Simulation summary

Q: What does DFT (PBEsol) give for LiAgHgSiS4 (Pc)?
A: The electron effective mass m* is 0.25 m_e.

Q: What does WC give for Li3MoO3H3 (R3)?
A: The electron effective mass m* is 3.30 m_e.

Task: estimate the DFT (PBEsol) result for Mg3S2Se (P-4m2).
Answer: electron effective mass m* 0.23 m_e

Task: estimate the HSE06+D3 result for CSe2 (P42/mnm) (remark: doubtful: it relaxed to a cell whose proportions differ from the given one's by over 8%).
Answer: electron effective mass m* 1.23 m_e

Q: What does r2SCAN meta-GGA give for Pb4CdS2Se3 (R-3m)?
A: The electron effective mass m* is 0.17 m_e.

Q: What does HSE12 give for CdSbS2Cl (C2/m)?
A: The electron effective mass m* is 0.38 m_e.

Q: What does r2SCAN+D3(BJ) give for Ga2STe2 (C2/m) (shear strain of +2.4% between the [001] and [010] directions) (remark: doubtful)?
A: The electron effective mass m* is 0.30 m_e.

Q: What does rVV10 give for PbH3Br (Cmc21) (at 2.5 gigapascals)?
A: The electron effective mass m* is 0.26 m_e.

Q: What does HSE06 hybrid DFT give for Hf2PtNiSi2 (R3m)?
A: The electron effective mass m* is 0.99 m_e.

Task: estimate the rVV10 result for C20H17ClN2O4 (P1) (remark: doubtful).
Answer: electron effective mass m* 5.37 m_e

Task: estimate the DFT (PBEsol) result for In2Al2As3Sb (Fmm2).
Answer: electron effective mass m* 0.05 m_e

Task: estimate the N12 result for PdSnF6 (R-3m).
Answer: electron effective mass m* 0.61 m_e

Q: What does rev-vdW-DF2 give for tungsten diselenide (P-6m2) (shear strain of +5.4% between the [11-20] and [1-100] directions) (remark: doubtful)?
A: The electron effective mass m* is 0.52 m_e.

Q: What does HSE06+D3 give for CH6BF4N3 (R3m) (at 6 gigapascals)?
A: The electron effective mass m* is 1.84 m_e.

Task: estimate the r2SCAN meta-GGA result for In3Al2P3Sb2 (Imm2) (under uniaxial strain of +1% in the [100] direction).
Answer: electron effective mass m* 0.11 m_e

Task: estimate the PBEsol+D3(BJ) result for C4H12F4O2Se2Sn2 (P-1) (+2.4% uniaxial strain along [100]) (remark: doubtful: the cell may not be fully relaxed).
Answer: electron effective mass m* 1.41 m_e

Task: estimate the DFT (PBEsol) result for Cu2CdSiS2Se2 (C2).
Answer: electron effective mass m* 0.11 m_e

Q: What does r2SCAN meta-GGA give for La2TaNbO8 (P-1)?
A: The electron effective mass m* is 2.75 m_e.

Task: estimate the HSE06+D3 result for germyl chloride (Cmc21).
Answer: electron effective mass m* 0.57 m_e

Task: estimate the mBJ result for tantala (Pbam) (+2% axial strain along [100] at fixed cross-section).
Answer: electron effective mass m* 0.83 m_e

Task: estimate the DFT (PBEsol) result for GaB4As3PSb (P1) (at 3 gigapascals) (remark: doubtful).
Answer: electron effective mass m* 0.30 m_e

Q: What does HLE16 give for Li9NSe3 (Pm-3m)?
A: The electron effective mass m* is 0.42 m_e.

Task: estimate the r2SCAN meta-GGA result for BaSr2Lu2O6 (I4/mmm).
Answer: electron effective mass m* 1.12 m_e

Task: estimate the r2SCAN+rVV10 result for BiCrCl6 (C2) (using the BiCrBr6 cell parameters).
Answer: electron effective mass m* 2.75 m_e

Task: estimate the r2SCAN meta-GGA result for Ca2TeSe2 (I4/mmm).
Answer: electron effective mass m* 0.28 m_e

Task: estimate the TPSS result for Ga2SiGeO6 (P31m).
Answer: electron effective mass m* 0.30 m_e

Q: What does rVV10 give for C2H5N3O3 (Cc) (at 2 GPa)?
A: The electron effective mass m* is 2.25 m_e.

Q: What does TASK give for Zn2GeSiN4 (I-42m)?
A: The electron effective mass m* is 0.27 m_e.

Task: estimate the r2SCAN meta-GGA result for YbAsO4 (I41/amd) (-1.5% uniaxial strain along [001]).
Answer: electron effective mass m* 0.44 m_e

Task: estimate the r2SCAN+D4+SOC result for LiSb3O4Br2 (Amm2) ((100) in-plane biaxial strain of +2%, no out-of-plane cell relaxation) (remark: doubtful: the result may have an error that comes from the set-up or the analysis).
Answer: electron effective mass m* 0.80 m_e

Q: What does r2SCAN+D3(BJ) give for C6H6N2O2Te (P-1)?
A: The electron effective mass m* is 2.17 m_e.

Q: What does r2SCAN meta-GGA give for In3Al3P2As4 (P3m1) ((0001)-plane biaxial strain: -0.75%) (remark: doubtful)?
A: The electron effective mass m* is 0.10 m_e.